We ran r2SCAN+D3(BJ) on a sheet of SrBiS2F in P4/nmm (2 layers) and found that its cleavage energy is 0.59 J/m².

We ran GGA-PBEsol on RuTi in #166 and found that its density of states within about 0.4 eV of the Fermi level is 0.283 states/eV per atom, its Drude plasma energy (mean over directions) is 4.984 eV, its Drude plasma energy (in the basal plane) is 4.995 eV, its Drude plasma energy (along c) is 4.961 eV, its resistivity times mean free path, ρλ (mean over directions) is 14.46 10⁻¹⁶ Ω m² and its resistivity times mean free path, ρλ (in the basal plane) is 14.39 10⁻¹⁶ Ω m².

When a (001)-oriented surface of cadmium metastannate in #12 (t_film = 14.1 Å) is calculated with HSE06@PBE, the ionization potential is 8.19 eV.

We ran GGA-PBEsol on a (001)-oriented surface of B2NiTa in #62 (t_film = 4.1 Å) and found that its density of states within about 0.2 eV of the Fermi level is 0.578 states/eV per atom.

When S substituting for Te in a sheet of GaTe (1 in 18) is calculated with GGA-PBEsol, the lattice constant a is 4.032 Å, the height between the outermost atoms is 5.130 Å, the mean distance from the doped site to its 3 nearest neighbours is 2.395 Å and the change in area per atom is -1.288 %.

When the neutral V_{Al} defect (6-fold site) in AgAl5S8 in #216 (28-site supercell) is calculated with vdW-DF-cx, the calculated widest gap near the Fermi level is 1.391 eV and the calculated gap between filled and empty levels is 0.000 eV.

We ran GGA-PBEsol on a (100)-oriented surface of t-hafnia (t_film = 7.1 Å) and found that its electron affinity is 2.17 eV. Experimentally, HfO2 (phase not stated) has an electron affinity of 2.7 eV.

We ran r²SCAN on a (100)-cut slab of platinum digermanide (thickness: approx. 12 Å) and found that its density of states within about 0.2 eV of the Fermi level is 0.477 states/eV per atom.